Ti4Ag3 (I4/mmm) was studied in r2SCAN, from the Fermi surface, where its mean plasma energy ħω_p equals 4.07 eV.